compound & space group & system & theory & remark & result \\
\hline
α-quartz SiO$_{2}$ & - & interstitial Ir atom ($\mathrm{Ir_{i}}$), charge +3, atom: Si with 4 O at 1.56 to 1.71 Å, 2.8 Å from the defect & PBEsol ΔSCF on r2SCAN geometries & such values missed their lab check; the frozen core may make Si's shifts 10 to 20% too large & Si 2p core-level shift (CLS) referenced to the ideal bulk crystal 3.27 eV \\
the intermediate in the aqueous cleavage of the Al-N bond of Al(NH2)2(NH3)-NHAl(NH2)2(NH3) (a cluster model of AlN) by H3PO4 & - & 3 further explicit waters, etchant at 1 mol/L, a path on which the metal first binds the new group; at this point: with the bond whole and a new group other than water on the metal & ωB97M-V/SMD//B3LYP-D4 & - & bond order (Wiberg) of the Al–N linkage to the departing fragment 0.44; intrinsic atomic orbital partial charge on the central aluminum atom 1.38 e; IAO partial charge of the leaving nitrogen atom -0.99 e \\
beta-Ga$_{2}$O$_{3}$ & - & vacancy-S pair (VGa–SO), charge 0, spin 1/2, on the Ga site with 4 O at a mean 1.84 Å and the O site with 3 Ga at a mean 1.87 Å, about C1 symmetry, nucleus: Ga with 3 O at 1.83 to 1.87 Å and 1 S at 2.30 Å, 2.3 Å from the atom with the most spin & DD-PBE0 on HSE06 geometries & a lower, rearranged state exists; the isotropic part lacks core polarization & isotropic hyperfine parameter a(⁶⁹Ga) -69.8 MHz; anisotropic part (A∥ − a$_{iso}$)/2 of the ⁶⁹Ga hyperfine interaction 3.07 MHz \\
a-InGaZnO (In:Ga:Zn = 1:3:6) & - & Ga atom (bonded to 4 O at 1.79 to 1.92 Å), quenched sample no. 8, free of defects & r2SCAN with semicore states & such values missed their lab check; a learned potential made the glass & ⁷¹Ga QCC (C_Q) 17.4 MHz \\
diamond cubic Si & Fd-3m & Ge on Si's site next to Te on Si's site, charge +1, spin 1/2, about C3v symmetry, nucleus: Ge with 3 Si at 2.37 to 2.38 Å and 1 Te at 2.73 Å, part of the defect and with the most spin & HSE06 hybrid DFT & probably depends on the cell's size; sensitive to the k-mesh; rough, as it's sensitive to the k-mesh; the isotropic part lacks core polarization & a$_{iso}$(⁷³Ge) -2.46 MHz; b(⁷³Ge) (hyperfine tensor with A∥ = a + 2b) -4.53 MHz \\
amorphous In-Ga oxide (In:Ga = 1:2) & - & H atom (neighbours In at 1.86 Å (which has 4 O), In at 1.97 Å (5 O); nearest O at 2.58 and 2.58 Å) at interstitial H (charge -1; as H on metal; nearest metals In at 1.9 Å, In at 2.0 Å, Ga at 3.2 Å, Ga at 3.2 Å and In at 3.5 Å) & r2SCAN meta-GGA & such values missed their lab check, which had only other elements; a learned potential made the glass; usually not the lowest form at this charge; includes a lasting rearrangement of the glass & ²H quadrupole coupling constant C_Q 0.040 MHz; electric-field-gradient (EFG) asymmetry η 0.55 \\
short-circuited W(110)/Hf$_{0.5}$Zr$_{0.5}$O$_{2}$(001)/W(110) capacitor with a polar Pca2_1 film & - & 8 cation planes thick, ordered alloy, bcc W strained to fit the film, abrupt single-domain model, polarization counted from cubic fluorite, with 1/2 O removed and 1/2 F added for each outermost cation at its top interface, at the top electrode & RPBE on r2SCAN+rVV10 geometries & the same calculation in r2SCAN+rVV10 missed its lab check; includes any change in the interface's bonding & Δφ$_{Bn}$ on switching P from pointing toward the electrode to pointing away from it -0.56 eV \\
elementary step PFO* + * → PO* + F* on Rh(100) & - & - & rev-vdW-DF2 & - & P–F distance in the transition state, breaking bond 2.24 angstrom; magnitude of the imaginary vibrational wavenumber at the saddle point, slab kept rigid 153 1/cm; net adsorbate charge at the transition state from Bader analysis -0.38 e; zero-point energy correction to the forward activation energy -0.04 eV \\
reaction AlH3(N(CH3)3)* → AlH2(N(CH3)3)* + H* on Al-terminated θ-CuAl2(001) precovered with 6.2 I per nm² & - & in-plane cell area 1.46 nm² & r2SCAN+rVV10//rev-vdW-DF2 & the same calculation in rev-vdW-DF2 missed its lab check on clean surfaces' barriers; it binds differently on the clean surface & change in transition-state energy from the clean surface, with both energies relative to the gas 0.86 eV \\
InGaZnO$_{4}$ & - & O primary knock-on atom (PKA), layered, Ga/Zn ordered, cell edges b < a < c, bound to 1 Ga and 3 In, 182 atoms in the cell, 0 K, PKA direction some 3° off [001] (56° from the nearest bond direction), aimed 1.7 Å wide of the O atom 4.5 Å ahead, one 15.7 eV recoil trajectory & r2SCAN molecular dynamics & may be off, as a trajectory didn't conserve energy well & PKA displacement at t = 27.37 fs 2.65 angstrom; PKA displacement at t = 43.29 fs 3.33 angstrom; PKA displacement at t = 63.42 fs 3.73 angstrom; PKA displacement at t = 94.01 fs 3.79 angstrom; PKA displacement at t = 139.01 fs 3.59 angstrom; PKA displacement at t = 210.26 fs 4.39 angstrom \\
bare Pt(111) facet & - & reaction C5H5* + H* → CpH (ligand's removal by adsorbed hydrogen; following CpH → C5H5* + H*), A = 1.07 nm² per surface cell & RPBE//r2SCAN+rVV10 & not checked against measurements; its electronic state is in doubt & net reaction energy to the desorbed, separated products 0.66 eV; energy of reaction to the adsorbed products (desorption not included) -0.06 eV; desorption energy of the volatile product 0.73 eV \\
hexagonal GaN & P6$_{3}$mc & N primary knock-on atom (PKA), WZ, PKA coordinated by 4 Ga, 192 atoms, 0 K, [-0.37 1 -0.63 0.32] recoil, 20° to a PKA→bonded neighbor vector, impact parameter b = 0.7 Å for Ga 1.8 Å downrange & r2SCAN molecular dynamics & - & max. KE of any other atom (E$_{PKA}$ = 29.7 eV) 7.5 eV \\
Si vacancy with added 2 H near the interface of pseudomorphic Si0.5Ge0.5 on Si(001) & - & 3.4 angstroms inside the silicon from interface 1 & HISS & one site in one model; one charge is only metastable; the same calculation in HSE06 missed its lab check & E$_{t}$ − E$_{v}$ (-1/-2), Si$_{0.5}$Ge$_{0.5}$ 1.06 eV \\
TiSi2 & Cmcm & Re on Si's site, the lowest of the inequivalent sites, rich limits set by the pure elements or spontaneous vacancies, ignoring other compounds & RPBE on r2SCAN geometries & not checked against measurements & defect formation energy of dissolved Re, Ti-rich chemical potentials, bulk Re reference 0.49 eV; defect formation energy of dissolved Re, Si-rich chemical potentials, bulk Re reference 1.18 eV \\
ZrO$_{2}$:Sc (Pca2₁, 12.5% cation-site substitution, 3.12% of O sites vacant for charge balance) & - & (001) film, equibiaxial strain -2%, one SQS realization (Zr$_{28}$Sc$_{4}$O$_{62}$), lowest unconstrained path found for polarization switching in 32 f.u. & r2SCAN meta-GGA & not checked against measurements; the polar phase is strongly distorted; the path passes a structure below both polar states; its saddle is one of uniform reversal & polarization switching barrier 8.7 meV per formula unit \\
wurtzite AlN & - & Zr-O pair (ZrAl–ON), charge 0, spin 1, about Cs symmetry, nucleus: N with 4 Al at 1.91 to 1.93 Å and 1 Zr at 2.69 Å, 2.69 Å from the atom with the most spin & HSE06 hybrid DFT & the ground state is unsure & ¹⁴N principal hyperfine coupling constant (smallest in magnitude) 6.00 MHz; principal component of A(¹⁴N) with the second-largest magnitude 8.04 MHz; largest-magnitude principal value of the ¹⁴N hyperfine tensor 9.19 MHz; core-polarization correction to the ¹⁴N Fermi-contact hyperfine coupling -0.91 MHz \\